We ran GGA-PBEsol on Ti2Ga2SnGe (P4mm) (-0.5% uniaxial strain along [110]) and found that its electronic DOS in a window of about ±0.2 eV centered on the Fermi energy is 0.639 states/eV per atom, its energy difference ΔE with respect to the unstrained lattice is 0.196 meV atom⁻¹ and its σ (uniaxial, tension positive) is -0.830 GPa.

When NbW (Pm3̄m) is calculated with GGA-PBE, the electronic DOS in a window of about ±0.2 eV centered on the Fermi energy is 0.620 states/eV per atom and the average Fermi velocity is 7.783 10⁵ m/s.

When InAlO₃ (Pm3̄m) is calculated with revTPSS (remark: doubtful), the electronic DOS in a window of about ±0.2 eV centered on the Fermi energy is 0.225 states/eV per atom.

We ran optB88-vdW on WVSeTe₃ (P3m1) (on the lattice of WMoSeTe3) (remark: doubtful) and found that its electronic DOS in a window of about ±0.2 eV centered on the Fermi energy is 0.247 states/eV per atom and its degree of spin polarisation around E_F is -43.48 %.

We ran GGA-PBEsol on HfIr2NiSi4 (Pm) (+1.6% biaxial strain in the (010) plane) and found that its electronic DOS in a window of about ±0.2 eV centered on the Fermi energy is 0.525 states/eV per atom.

We ran GGA-PBE on MgHfZr2 (Pmm2) (at 8 GPa) and found that its electronic DOS in a window of about ±0.2 eV centered on the Fermi energy is 1.034 states/eV per atom and its average Fermi velocity is 2.212 10⁵ m/s.

We ran DFT-LDA on NiIn3 (P63/mmc) and found that its electronic DOS in a window of about ±0.2 eV centered on the Fermi energy is 0.477 states/eV per atom and its energy difference ΔE with respect to the Immm phase is 164.9 meV atom⁻¹.

We ran GGA-PBEsol on D03 triiron silicide (remark: doubtful) and found that its electronic DOS in a window of about ±0.2 eV centered on the Fermi energy is 0.828 states/eV per atom and its degree of spin polarisation around E_F is 3.68 %.